Simulation summary

[PBE+U] CsCoV₂O₇ (space group #13): largest atomic spin magnetic moment = 0.000 μB
[PBEsol] MoTaW₂ (space group #123): direction-averaged ρλ = 9.906 10⁻¹⁶ Ω m², (ρλ)_ab = 10.02 10⁻¹⁶ Ω m², c-axis resistivity–mean free path product = 9.691 10⁻¹⁶ Ω m², Poisson's ratio from the Hill-averaged bulk and shear moduli = 0.306, polycrystalline longitudinal sound velocity = 5.221 km/s, polycrystalline transverse sound velocity = 2.761 km/s